DFT results

| crystal | case | functional | Ge–H(leaving group) Wiberg bond index | IAO-derived charge of the germanium center [e] | intrinsic atomic orbital (IAO) charge of the departing hydrogen [e] | Wiberg index for the partially formed Ge-O bond |
|---|---|---|---|---|---|---|
| transition state in the aqueous oxidation of the Ge-H bond of Ge(GeH3)3-H (a cluster model of germanium) by H2O2 with HCl | 3 further explicit waters, etchant at 1 mol/L, its parts already together, one-step oxidation; at this point: Ge-O forms, H-O forms, Ge-H breaks and O-O breaks | ωB97M-V/SMD//B3LYP-D4 | 0.73 | 0.07 | 0.00 | 0.10 |